{"formula": "alpha-alumina", "case": "Ru in an interstitial position, net spin moment: 2 μB for charge 0, 1 μB for charge -1", "xc": "HISS + one-dimensional multiphonon theory with HSE06 coupling", "remark": "the spin is unsure; a lower electronic state was found; one charge is never the lowest (negative U); one vibration describes it poorly; such values missed their lab check badly, and real capture can be far faster", "electron trapping cross-section at 300 K, direct multiphonon mechanism, trap charge 0 before capture [cm²]": 4e-22}
{"formula": "HfO2 + 3.12 at.% La + 3.12 at.% Nb (cation basis), orthorhombic Pbca, antipolar", "case": "0 GPa, Hf30LaNbO64 quasirandom supercell, single configuration", "xc": "r²SCAN+rVV10", "average volume per cation [Å³]": 33.18}
{"formula": "Sr-Co-Al compound SrCo2Al9", "sg": "P6/mmm, no. 191", "case": "crystal structure from r2SCAN", "xc": "PBEsol + Boltzmann transport with a constant mean free path", "remark": "the same calculation in r2SCAN missed its lab check", "Hall carrier density at 295 K from the absolute value of the average Hall coefficient [×10²² cm⁻³]": 0.587, "ratio of Hall mobility to mean free path (in nm) at 295 K [cm²/(V s)]": 3.22}
{"formula": "sp²-bonded amorphous BN", "case": "reaction B-N + HF → B-F + H-N of one molecule with one B-N bond, attack on the B of an BN3 unit at one 1.46 Å bond chosen for a low saddle point, leaving N shared by 3 B at 95° and 139° to that bond", "xc": "r²SCAN on r²SCAN+rVV10 geometries", "remark": "not checked against measurements; the glass is a bond-switching model", "reactant complex energy with respect to the isolated molecule and the empty glass [eV]": -0.49}